Calculated properties

According to r²SCAN, Hf2TiVO8 (Cm) (-1% biaxial strain in the (100) plane) has a highest spin moment of any atom of 0.745 μB, an energy difference ΔE with respect to the unstrained lattice of 2.237 meV per atom and an average of the two in-plane principal stresses (tension taken as positive) of -2.751 GPa.
At the HSE06 level, Ca2Cr2O5 (Pbam, orthorhombic) (remark: not the ground state) shows a highest spin moment of any atom of 2.332 μB.
At the HSE06 level, Cr2AlNbSe6 (R3, rhombohedral) ((0001)-plane biaxial strain: -0.75%) shows a highest spin moment of any atom of 3.015 μB.
At the PBE level, Mn2Ag3Ni3 (P-4m2) shows a highest spin moment of any atom of 3.898 μB.
According to PBEsol, a sheet of VTe2 has a highest spin moment of any atom of 0.922 μB.
According to r²SCAN, CsMnV2O7 (P2/c, monoclinic) has a highest spin moment of any atom of 3.720 μB.
According to r²SCAN, Li2CoSi2O6 (C2/c) has a highest spin moment of any atom of 2.670 μB.
At the PBEsol level, MnAl2Te4 (Fmm2, orthorhombic) ((001)-plane biaxial strain: -1.6%) shows a highest spin moment of any atom of 3.977 μB.
According to r²SCAN, MnP-type FeP (Pnma, orthorhombic) has a highest spin moment of any atom of 1.219 μB. As measured, it has an ordered moment of 0.41 μB (MnP type, for Fe, double helix).
According to PBE, an isolated sheet of VS2 (fixed TaS2 cell) has a highest spin moment of any atom of 0.880 μB, a density of states N(E) averaged over approximately EF ± 0.2 eV of 0.331 states/eV per atom and an electron spin polarization in an energy window around EF of -39.81 %.
According to PBE+U, Mn2VP2O9 (I4cm, tetragonal) has a highest spin moment of any atom of 4.620 μB.
According to RPBE, Sr2NbRuO6 (I4/m, tetragonal) has a highest spin moment of any atom of 0.592 μB.
According to rev-vdW-DF2, MnCl2 (Fm-3m, cubic) (remark: not the ground state) has a highest spin moment of any atom of 4.474 μB and a relative total energy (R-3m phase taken as zero) of 275.4 meV per atom.
At the vdW-DF-C09 level, La2CoSnO6 (P4/mmm) (at 3 GPa) (remark: doubtful) shows a highest spin moment of any atom of 0.512 μB.
According to PBE+U, Lu3Sb3V2O14 (C2, monoclinic) has a highest spin moment of any atom of 2.730 μB.
At the PBEsol level, CrF3 (R-3c) (+1.2% biaxial strain in the (0001) plane) shows a highest spin moment of any atom of 2.374 μB, an energy difference ΔE with respect to the unstrained lattice of 0.523 meV per atom and an average of the two in-plane principal stresses (tension taken as positive) of 0.636 GPa. Experiment gives unstrained CrF3 (R-3c) an ordered moment of 3 μB (for Cr, 4.2 K).
At the LDA+U level, AgCrSSe (R3m, rhombohedral) (+0.5% uniaxial deformation along [0001]) shows a highest spin moment of any atom of 3.224 μB.
At the LDA level, Cr2As (P4/nmm) shows a highest spin moment of any atom of 0.868 μB. Experiment gives it an ordered moment of 0.4 μB (Cu2Sb type, for Cr, M(I) site).
According to PW91, WMoZn12 (R-3m, rhombohedral) ((0001)-plane biaxial strain: -4.5%, cell clamped out of plane) has a highest spin moment of any atom of 0.152 μB, an energy difference ΔE with respect to the unstrained lattice of 66.86 meV per atom and an average of the two in-plane principal stresses (tension taken as positive) of -15.91 GPa.
At the HSE06 level, HfTi2TaO8 (Imm2) (on the lattice of HfTi2VO8) shows a highest spin moment of any atom of 0.692 μB.
According to LDA, Zn2NiO3 (P-3m1, trigonal) has a highest spin moment of any atom of 1.495 μB.
At the PBE level, MnHgS2 (P3m1) (remark: not the ground state) shows a highest spin moment of any atom of 4.180 μB.
According to WC, α-HFeO2 ((010)-plane biaxial strain: +1%) has a highest spin moment of any atom of 3.627 μB. Measurements on unstrained HFeO2 (α (goethite), Pnma) find an ordered moment of 4 μB (for Fe).
According to PBE, SrNi2Ga9 (P6/mmm, hexagonal) has a highest spin moment of any atom of 0.000 μB.
According to PBE, Y2Mn12GaGe11 (P6mm, hexagonal) has a highest spin moment of any atom of 2.100 μB.
At the PBE+U level, Eu3Co7Ni2Ga6 (Amm2, orthorhombic) shows a highest spin moment of any atom of 6.720 μB.
According to PBE, Y5Co4Si6 (Immm, orthorhombic) has a highest spin moment of any atom of 0.000 μB.
At the LDA level, MoPF (P-6m2, hexagonal) (remark: doubtful) shows a highest spin moment of any atom of 0.184 μB.
According to PBEsol, InCoF4 (P-43m, cubic) has a highest spin moment of any atom of 2.316 μB.
At the LAK level, HfVTi2O8 (Cmm2, orthorhombic) ((100)-plane biaxial strain: +0.5%) shows a highest spin moment of any atom of 0.975 μB.
According to PBEsol, Mn2SiO4 (Fd-3m, cubic) (remark: not the ground state) has a highest spin moment of any atom of 4.264 μB. As measured, Mn2SiO4 (tephroite, Pnma) has an ordered moment of 2.56 μB (single crystal, for Mn, 20 K, M1 site, antiferromagnetic component, in applied magnetic field, polarized neutron diffraction).
At the PBEsol level, La2NiO4 (Fmmm) (+1.2% biaxial strain in the (110) plane) shows a highest spin moment of any atom of 1.148 μB, an energy difference ΔE with respect to the unstrained lattice of 2.489 meV per atom and an average of the two in-plane principal stresses (tension taken as positive) of 2.700 GPa. When unstrained La2NiO4 (phase not stated) is measured, the ordered moment is 1.68 μB (for Ni, neutron diffraction).